First-principles data

| formula | case | theory | remark | result |
|---|---|---|---|---|
| amorphous InGaZnO4 of low density (4.75 g/cm³) | O atom (bonded to 2 Ga and 1 Zn; 3.68 Å from the defect) at an O vacancy holding two H (charge +2; as one H on metal and a hydroxyl; the missing O was bonded to 2 In and 1 Ga; nearest metals Ga at 1.7 Å, In at 2.0 Å, In at 2.4 Å, Ga at 3.3 Å and Zn at 3.8 Å) | HSE06 on r²SCAN geometries | such values missed their lab check; a learned potential made the glass | C_Q (e²qQ/h) of ¹⁷O 5.40 MHz |
| clean Ru(0001) single-crystal surface | ordered monolayer of the phosphonic acid C11H25O3P (R-PO(OH)2 → RPO3H* + ½ H2, R = undecyl), surface density 3.17 molecules per nm², 1 in each cell | optB88-vdW on rev-vdW-DF2 geometries | this kind of calculation missed its lab check; such changes were mostly too negative; noisy by about 0.05 eV | work function shift ΔΦ on coating -2.22 eV |
| α-cristobalite SiO$_2$(101) with a single-silanol surface concentration of 4.9 × 10¹⁴ cm⁻² | reaction O-H* + SiMe3(NHSiMe3) → O-SiMe2(NHSiMe3)* + CH4 (first ligand exchange), computational cell spanning 1.63 nm^2 | HSE06-D3(BJ)//r²SCAN+rVV10 with a CCSD(T) cluster correction | not checked against measurements | E(pre-reaction complex) − E(surface) − E(gas-phase reactant) -1.02 eV; energy of reaction ΔE$_r$ (reactants and products both separated) -2.27 eV; energy change on going from infinitely separated reactants to surface-bound products, before any desorb -2.49 eV; gaseous product desorption energy 0.22 eV |
| a free-standing (001) film of 6 cation layers cut from tetragonal (P42/nmc) HfO2 | indexed on a 3.6 × 3.6 × 5.2 Å cell, with 2 H2O taken up on each face per 25 Å² cell | HSE06 on r²SCAN+rVV10 geometries | not checked against measurements; the film left that phase as it relaxed, and what it became depends on the search; sensitive to the arrangement of H | abs(E$_{vac}$(top face) − E$_{vac}$(bottom face)) 0.83 eV |
| Si(100)-(2×1):F with one F on each dimer atom | etch step (*Ge)2(*SiF)SiF + F2(g) → (*Ge)2SiF2 + *SiF2 (F2 breaking the Si-Si dimer bond; Ge in place of two of the site's Si neighbours), in-plane supercell area: 1.18 nm2 | rev-vdW-DF2//r²SCAN+rVV10 | not checked against measurements | reaction energy ΔE$_r$ from the isolated reactants to the product -8.02 eV |
| an N dangling bond (backed by three Ga) near the interface of Si3N4 on the polar faces of GaN | 0.9 Å into the GaN from interface 2, the N face, (000-1), of GaN against Si3N4, total charge 0, reaction: N-H + H′2 → N-H′ + HH′ | HISS | one path at one site in one model; not checked against measurements | total-energy change from initial to final state 0.67 eV |
| reaction Ti(N(CH3)2)3(Cp)* + H* → Ti(N(CH3)2)2(Cp)* + HN(CH3)2* on Si-terminated C49-TiSi2(021) (axes a < c < b) | - | harmonic transition-state theory on rev-vdW-DF2 | this method missed its lab check on barriers; the saddle is only one stage's, and another may be higher; DFT didn't follow the whole path | base-10 logarithm of the per-site forward rate constant in s⁻¹ at 200 °C and unit coverages -0.7; base-10 logarithm of the per-site forward rate constant in s⁻¹ at 300 °C and unit coverages 1.6; base-10 logarithm of the per-site forward rate constant in s⁻¹ at 400 °C and unit coverages 3.3; log10 of the reverse rate constant in s⁻¹ at 300 °C, per site at unit coverages -5.5 |
| amorphous Ga-Zn oxide (Ga:Zn = 2:1) | Zn atom (neighbours O at 1.94, 2.02 and 2.02 Å; H at 1.80 Å; nearest metal Ga at 2.78 Å; 1.8 Å from the defect) at an O vacancy holding one H (charge 0; as H on metal; the missing O was bonded to 2 Ga and 1 Zn; nearest metals Ga at 1.7 Å, Ga at 2.1 Å, Zn at 2.2 Å, Ga at 3.1 Å and Ga at 3.3 Å) | HSE06 on r²SCAN geometries | a learned potential made the glass; it may ionize in a larger cell; this form is never the stable one in HSE06 | s-orbital spin population in the atom's PAW sphere 0.010 electrons; p-orbital spin population in the atom's PAW sphere 0.009 electrons; net spin of d character in the atom's projector augmented-wave sphere 0.002 electrons |
| the reaction Mo((CH3)3CN)2Cl2* + Zn(C2H5)2* → Mo((CH3)3CN)2Cl* + Zn(C2H5)2Cl* on Mo(110) | - | rev-vdW-DF2 | this method missed its lab check; close to its periodic image, so may depend on the cell's size; the barrier may be far too high, as the path may not begin at the reactant's lowest pose; only an estimate, as no saddle converged; a reactant or product has no intact minimum | activation barrier with respect to the separately adsorbed reactants 1.19 eV |
| electron-impact dissociative attachment of WOCl$_4$ gas forming WCl$_4$ and O⁻ | - | B2GP-PLYP-D3(BJ)//ωB97X-D3(BJ) | not checked against measurements | minimum energy thermochemically required for the reaction at 0 K 5.02 eV |